Calculated properties

A15 Mo₃Ge (Pm3̄n), Ni on the Ge site (Ni(Ge)), 1 out of 8 by DFT (PBEsol) => density of states within about 0.4 eV of the Fermi level 0.508 states/eV per atom
PtCuAl (P3̄m1) by r2SCAN meta-GGA => density of states within about 0.4 eV of the Fermi level 0.322 states/eV per atom
V₂CrCo (P4/mmm), neutral Co antisite on the Cr site (Co(Cr)), supercell of 32 atoms by r2SCAN+rVV10 (remark: doubtful) => density of states within about 0.4 eV of the Fermi level 0.747 states/eV per atom, spin polarisation near the Fermi level 60.70 %, net spin moment of the cell 11.37 μB, largest spin moment on one atom 1.391 μB
rutile-type IrO₂, Pd on the Ir site (Pd(Ir)), 1 out of 8 by rMS-RPBEl => density of states within about 0.4 eV of the Fermi level 0.506 states/eV per atom
Zr₄ZnO₂ (P2₁/m), neutral Zn interstitial (Znᵢ), supercell of 28 atoms by r2SCAN meta-GGA => density of states within about 0.4 eV of the Fermi level 0.492 states/eV per atom
Hf₂Fe₂Zn (P4/mbm), Mn on the Fe site (Mn(Fe)), 1 out of 12 by r2SCAN meta-GGA => density of states within about 0.4 eV of the Fermi level 0.719 states/eV per atom, spin polarisation near the Fermi level -1.96 %, net spin moment of the cell 16.84 μB, largest spin moment on one atom 1.981 μB
Sr₂Rh₃PdGe₄ (P4̄m2), neutral Ge vacancy (V(Ge)) (site 1 of 3), supercell of 30 atoms by DFT (PBEsol) => density of states within about 0.4 eV of the Fermi level 0.613 states/eV per atom
BaPtBi (P6̄m2), neutral Pt antisite on the Bi site (Pt(Bi)), supercell of 24 atoms by DFT (PBEsol) => density of states within about 0.4 eV of the Fermi level 0.645 states/eV per atom
ZrPtAl (P6̄2c), Ir on the Pt site (Ir(Pt)) (next to 6 Al and 3 Zr), 1 out of 12 by DFT (PBEsol) => density of states within about 0.4 eV of the Fermi level 0.495 states/eV per atom
HgSb₂ (P3̄m1), neutral O interstitial defect (Oᵢ), supercell of 27 atoms by r2SCAN+rVV10 => density of states within about 0.4 eV of the Fermi level 0.274 states/eV per atom
Ti₂C (P3̄m1), neutral C vacancy (V(C)), supercell of 27 atoms by DFT-LDA => density of states within about 0.4 eV of the Fermi level 0.954 states/eV per atom
Hf₃Zr₃Ti₂N₈ (Cm), neutral N vacancy (V(N)) (next to 2 Ti and 4 Zr), supercell of 48 atoms by r2SCAN meta-GGA => density of states within about 0.4 eV of the Fermi level 0.368 states/eV per atom
Ag2Sn3GeTe6 (P-1), neutral O interstitial, 36-atom cell by SOGGA => density of states within about 0.4 eV of the Fermi level 0.350 states/eV per atom
ZrTi₂N (Cmmm), Sn on the Ti site (Sn(Ti)), 1 out of 18 by r2SCAN meta-GGA => density of states within about 0.4 eV of the Fermi level 0.594 states/eV per atom
LaIrAl₂ (R3m) by DFT (PBEsol) => density of states within about 0.4 eV of the Fermi level 0.663 states/eV per atom
BaSr₂Zn (P4mm), neutral Zn vacancy (V(Zn)), supercell of 32 atoms by optB88-vdW => density of states within about 0.4 eV of the Fermi level 1.067 states/eV per atom
HfZr2Ti5N8 (R3m) by PBEsol+U => density of states within about 0.4 eV of the Fermi level 0.390 states/eV per atom
Ca₂Cu₃InGa₄ (P4̄m2) by r2SCAN meta-GGA => density of states within about 0.4 eV of the Fermi level 0.364 states/eV per atom
Zr₃Pd₂In (P4/mmm), Cd on the In site (Cd(In)), 1 out of 4 by HSE06 hybrid DFT (remark: doubtful: it relaxed to a cell whose proportions differ from the given one's by over 8%) => density of states within about 0.4 eV of the Fermi level 0.710 states/eV per atom
ZnNbF₆ (P312), neutral H interstitial defect (Hᵢ), supercell of 24 atoms by HSE06 hybrid DFT (remark: doubtful: the run may have ended in a false, metastable or unconverged electronic or spin state) => density of states within about 0.4 eV of the Fermi level 0.348 states/eV per atom
Hf₅TaC₄N₂ (P3̄m1), Zr on the Hf site (Zr(Hf)) (site 3 of 3), 1 out of 15 by r2SCAN meta-GGA => density of states within about 0.4 eV of the Fermi level 0.178 states/eV per atom
Ti₅CN₄ (I4/mmm) by r2SCAN meta-GGA => density of states within about 0.4 eV of the Fermi level 0.384 states/eV per atom
1T-HfTe₂, Pd on the Hf site (Pd(Hf)), 1 out of 9 by rev-vdW-DF2 => density of states within about 0.4 eV of the Fermi level 0.339 states/eV per atom
Y2Cu2GeSn (P3m1), neutral Sn vacancy, 24-atom cell by DFT (PBEsol) => density of states within about 0.4 eV of the Fermi level 0.403 states/eV per atom